Computed values

Crystal	Space group	System	Method	Remark	Result
LaBrI2	P2_1/m	neutral missing La atom, pure-element reservoirs, 32-atom supercell	r²SCAN	-	formation enthalpy 9.73 eV
MgRb2Cl2I2	I4/mmm	(100) surface plane, film thickness 5.1 Å	HSE	-	mean nearest-neighbor separation 2.800 Å; height difference between the highest and lowest nuclei in the film 3.136 Å; minimum interatomic distance 2.391 Å
Pt4Sn	Imma	(001) surface, 22.0 Å film	GGA-PBEsol	-	D(E) averaged from about 0.2 eV below to about 0.2 eV above E_F 0.789 states/eV per atom
Au4Si	C222_1	(001) surface plane, film thickness 3.9 Å	GGA-PBEsol	-	specific surface energy 1.29 J/m2
Zn2SnCs2Te4	C2/m	(010) surface plane, film thickness 4.5 Å	N12-SX	-	theoretical band gap 2.10 eV
GaPdRuHf	I-4m2	neutral Ga-on-Pd antisite, simulation box of 32 atoms	r²SCAN	-	average outward displacement of the defect's nearest neighbors 0.001 Å; largest host-atom relaxation distance 0.071 Å
Ta4ZnGaC2	P-6m2	(11-20) surface, 4.6 Å film	HISS+SOC	-	vacuum work function 3.83 eV
Cd2MgSTe2	P3m1	vanadium atom occupying a Cd lattice site (next to 3 S and 1 Te), 1-in-8 replacement	PBEsol+SOC	doubtful: the moment doesn't fit the electron count, so bands are partly filled on this k-mesh	M_tot per cell 2.891 μB; largest atomic spin magnetic moment 2.399 μB; maximum absolute local orbital moment 0.067 μB
ScCu4Ga3O8	P2/m	Si substituting for Ga (site 3 of 3), 1 in 6	HSE	-	theoretical widest gap in the density of states around E_F 1.909 eV; theoretical energy gap between occupied and unoccupied states 0.000 eV
Y2CaO4	Fd-3m	-	HSE06+SOC	-	theoretical widest gap in the density of states around E_F 5.843 eV; theoretical energy gap between occupied and unoccupied states 5.843 eV
Bi3PS3	P2_1/m	(010) surface plane, film thickness 6.1 Å	PBEsol+D3(BJ)	doubtful: it includes the strain energy of another functional's geometry	specific surface energy 0.92 J/m2
1T-palladium ditelluride	-	-	LDA	-	D(E) averaged from about 0.4 eV below to about 0.4 eV above E_F 0.507 states/eV per atom
Cs4RhO4	I4/m	(100) surface, 17.2 Å film	GGA-PBEsol	not the ground state	conduction band minimum below the vacuum level 1.51 eV
Ga5Al3As7Sb	Pm	-	MACE-MPA-0+D3(BJ) (machine-learned potential)	-	average volume per atom 23.5 Å3/atom
Sn2CaRb2Se4	C2/m	(100) surface plane, film thickness 7.7 Å	r²SCAN	-	conduction band minimum below the vacuum level 2.94 eV
L12 Pd3Ti	-	Cu atom occupying a Ti lattice site, 1-in-8 replacement	r²SCAN	-	lattice parameter along the a axis 3.892 Å; doped-site bond distance d_avg, averaged over the 12 nearest neighbours 2.765 Å; relative change in volume per atom -0.450 %